DFT results

With HSE06 hybrid DFT, we obtain for the (110) facet of intermetallic Hf₃TaNi₂ [#42] (6.6 Å slab) a workfunction of 3.81 eV.
Calculations on Li₆TaNbO₈ (lithium tantalum niobium oxide) [#2] with r2SCAN meta-GGA yield an electron effective mass m* of 1.08 m_0.
Calculations on a Ga substitutional on B in NbPtB (niobium platinum boride) [#63] (site fraction 1/10) with SG4 (remark: doubtful: it includes the strain energy of another functional's geometry) yield a substitution energy of 2.46 eV.
With HSE06 hybrid DFT, we obtain for a neutral Pt-on-Te antisite in PtSnTe [Pca21] (24-atom cell) a DOS within ~0.4 eV of EF of 0.094 states/eV per atom.
With DFT (PBEsol), we obtain for intermetallic ZrCo₂Ni₄ [#139] a total magnetic moment per atom of 0.53 μB/atom.
Calculations on a neutral Ga-on-Sb antisite defect (next to 1 Ga and 3 In) in In₄Ga₂As₃Sb₃ [#1] (relative to the pure elements, supercell of 36 atoms) with SCAN+rVV10 (remark: doubtful: it includes the strain energy of another functional's geometry) yield a defect formation enthalpy ΔHf of 1.14 eV.
Calculations on the (001) facet of orthorhombic perovskite CaRuO₃ (10.6 Å slab) with r2SCAN+rVV10 yield a DOS within ~0.2 eV of EF of 0.212 states/eV per atom and a spin polarisation in the vicinity of the Fermi level of -99.65 %.
Calculations on a neutral Al-on-In antisite defect (site 3 of 5) in In₅Al₃As₄Sb₄ [#160] (relative to the pure elements, supercell of 64 atoms) with DFT-LDA (remark: doubtful: it includes the strain energy of another functional's geometry) yield a defect formation enthalpy ΔHf of -0.12 eV.